Simulation summary

With r²SCAN+rVV10, we obtain for Na2PbReCl8 (P2/m) a nearest neighbours (Re–Cl) of 2.37 Å, a nearest neighbours (Na–Cl) of 2.67 Å and a nearest neighbours (Pb–Cl) of 2.74 Å.

Calculations on orthorhombic CaLa3Zn3 (Cmmm) with r2SCAN yield a mean Bader basin volume (Ca) of 17.9 Å³, a mean Bader basin volume (La) of 29.2 Å³ and a mean Bader basin volume (Zn) of 30.5 Å³.

With r2SCAN, we obtain for monoclinic RaNi2S4 (P21/m) an electron mass (at 2° from a) of 0.98 m_e, an electron mass (along b) of 1.5 m_e and an electron mass (at 2° from the normal to the ab plane) of 2.4 m_e.

Calculations on monoclinic Cs3Ba2UTe6 (C2/m) with r²SCAN+rVV10 yield a mean electron mass of 4.00 m_e.

Calculations on PdSnF6 (R-3) with r²SCAN shifted to the HSE06 gap yield a refractive index at long wavelengths of 1.56, an electronic permittivity of 2.42, a refractive index at 589 nm of 1.57, a birefringence at long wavelengths of 0.021, a birefringence at 589 nm of 0.025 and a Abbe number of 42.

Calculations on tetragonal KEuAg2Te4 (P4mm) with r²SCAN+rVV10 yield a field gradient Vzz (K) of 0.24 ×10²¹ V/m², a field gradient's asymmetry (K) of 0.00, a quadrupole coupling size (K) of 0.343 MHz, a highest NQR line (K) of 0.172 MHz, a field gradient Vzz (Ag) of 3.51 ×10²¹ V/m² and a field gradient's asymmetry (Ag) of 0.93.

Calculations on tetragonal Ti2Ir (I4/mmm) with r2SCAN yield a shear modulus of 107 GPa, a Young's modulus of 271 GPa, a Poisson ratio of 0.27, a density of 10.5 g/cm³, a hydrostatic bulk modulus of 194 GPa and a universal anisotropy index of 0.22.

With r²SCAN+rVV10, we obtain for Sr2BiSe4 (Pbam) a field gradient Vzz (Sr) of -2.93 ×10²¹ V/m², a field gradient's asymmetry (Sr) of 0.99, a quadrupole coupling size (Sr) of 21.6 MHz, a highest NQR line (Sr) of 3.30 MHz, a field gradient Vzz (Bi) of -21.5 ×10²¹ V/m² and a field gradient's asymmetry (Bi) of 0.08.

Calculations on tetragonal Y2CuIn (P4/mmm) with r2SCAN yield a mean interband ε2 from 800 to 2500 nm of 19.

Calculations on tetragonal CeRhIn5 (P4/mmm) with r2SCAN yield a nearest neighbours (Rh–In) of 2.76 Å, a nearest neighbours (In–In) of 2.94 Å and a nearest neighbours (Ce–In) of 3.28 Å.

Calculations on orthorhombic SrMgCu2 (Pmmn) with r2SCAN yield a mean Bader charge (Sr) of 1.32 e, a mean Bader charge (Mg) of 1.27 e and a mean Bader charge (Cu) of -1.29 e.

Calculations on orthorhombic KBaI3 (Cmcm) with r²SCAN+rVV10 yield an electron density of states mass of 0.88 m_e, an effective density of conduction states at 300 K of 2.1e+19 per cm³, a distance to the next conduction band of 0.04 eV, a hole mass of 2.2 m_e, a hole density of states mass of 2.0 m_e and an effective density of valence states at 300 K of 6.9e+19 per cm³.

Calculations on orthorhombic NiSbO4 (Imma) with r²SCAN+U yield a net moment of 0.17 μB/atom.

Calculations on rhombohedral K2Mg(CO3)2 (R-3m) with r2SCAN yield an energy of formation of -2.06 eV/atom.

With r2SCAN, we obtain for rhombohedral Ca2Cu5Zn12 (R-3m) a nearest neighbours (Cu–Zn) of 2.50 Å, a nearest neighbours (Cu–Cu) of 2.54 Å and a nearest neighbours (Ca–Cu) of 3.06 Å.

With r²SCAN shifted to the HSE06 gap, we obtain for triclinic Dy4Zr3O12 (P-1) (remark: 4f levels left out) an onset of direct absorption at 1 per μm of 5.97 eV, a calculated onset above band gap of 0.15 eV, an onset of direct absorption at 10 per μm of 6.31 eV, a direct absorption at 589 nm of 0.00 per μm and an efficiency of an ideal solar cell 0.5 μm thick by direct absorption of 0.0 %.

Calculations on trigonal ordered MgTe0.5S0.5 (P3m1) with r²SCAN+rVV10 yield a mean Bader charge (Mg) of 1.65 e, a mean Bader charge (Te) of -1.60 e and a mean Bader charge (S) of -1.69 e.

With r2SCAN, we obtain for TlInMo2O8 (Pnma) a r2SCAN gap without the coupling of 4.07 eV.

With r2SCAN, we obtain for Sr2CuFeO3S (P4/nmm) a field gradient Vzz (S) of 1.34 ×10²¹ V/m², a field gradient's asymmetry (S) of 0.00, a quadrupole coupling size (S) of 2.25 MHz and a highest NQR line (S) of 1.12 MHz.

Calculations on tetragonal Pt2CuSn (P4/mmm) with r2SCAN yield a plasma frequency of 6.48 eV, a rms Fermi velocity of 9.44 ×10⁵ m/s, a resistivity times mean free path of 11.4 ×10⁻¹⁶ Ω m², a lowest plasma frequency of 5.39 eV, a highest plasma frequency of 8.24 eV and a resistivity times mean free path along best axis of 7.11 ×10⁻¹⁶ Ω m².

With r2SCAN, we obtain for cubic CuNiMn4Se8 (F-43m) a site moments (Cu) of -0.18 μB, a site moments (Ni) of -1.08 μB and a site moments (Mn) of 3.77 μB.

With r²SCAN+rVV10, we obtain for C15H11Cl2NO2 (P-1) a mean Bader charge (C) of 0.19 e, a mean Bader charge (H) of 0.13 e, a mean Bader charge (O) of -1.20 e, a mean Bader charge (N) of -1.36 e and a mean Bader charge (Cl) of -0.27 e.

With r2SCAN, we obtain for hexagonal Ta2InB (P63/mmc) (remark: metallic, and in good metals electrons carry most of the heat) a bulk over shear modulus of 1.58, a longitudinal sound speed of 5.00 km/s, a transverse sound speed of 2.93 km/s, a mean sound speed of 3.25 km/s, a Debye temperature of 382 K and a minimum lattice thermal conductivity of 0.94 W/(m K).

With r2SCAN, we obtain for tetragonal CoNi (I41/amd) a mean Bader charge (Co) of 0.13 e and a mean Bader charge (Ni) of -0.13 e.

Calculations on BiCu(PO4)2 (P21/m) with r2SCAN yield an elastic constant (C11) of 50.3 GPa, an elastic constant (C12) of 30.0 GPa, an elastic constant (C13) of -8.1 GPa, an elastic constant (C22) of 145 GPa, an elastic constant (C23) of 26.1 GPa and an elastic constant (C33) of 53.5 GPa.

Calculations on hexagonal La2PtTe (P63/mmc) with r²SCAN+rVV10 yield a mean interband ε2 from 800 to 2500 nm of 22.

Calculations on triclinic SrGa2(SeO3)4 (P-1) with r2SCAN yield an electron mass (at 4° from the normal to the bc plane) of 1.5 m_e, an electron mass (at 7° from [011]) of 3.3 m_e and an electron mass (at 30° from the normal to the ac plane) of 48 m_e.

With r2SCAN, we obtain for monoclinic LiBaGaN2 (C2/m) an electrons per atom (filled shells, Ba 5p) of 5.9, a band centre from the valence band top (filled shells, Ba 5p) of -12.57 eV, an electrons per atom (filled shells, Ga 4s) of 0.9, a band centre from the valence band top (filled shells, Ga 4s) of -7.21 eV, an electrons per atom (filled shells, Ga 4p) of 1.1 and a band centre from the valence band top (filled shells, Ga 4p) of -3.04 eV.

Calculations on orthorhombic Cs2Sr(N3)4 (Cmcm) with r2SCAN yield a field gradient Vzz (Sr) of 3.51 ×10²¹ V/m², a field gradient's asymmetry (Sr) of 0.60, a quadrupole coupling size (Sr) of 25.9 MHz and a highest NQR line (Sr) of 4.18 MHz.

Calculations on monoclinic La8CoAg2 (C2/m) with r2SCAN yield a volume of 32.8 Å³/atom.

With r2SCAN, we obtain for cubic MgZr3N (Pm-3m) an energy of formation of -0.80 eV/atom.

Calculations on monoclinic KAgZnCl4 (P21/m) with r²SCAN+rVV10 shifted to the HSE06 gap yield an onset of direct absorption at 1 per μm of 5.14 eV, a calculated onset above band gap of 0.44 eV, an onset of direct absorption at 10 per μm of 6.16 eV, a direct absorption at 589 nm of 0.00 per μm and an efficiency of an ideal solar cell 0.5 μm thick by direct absorption of 0.0 %.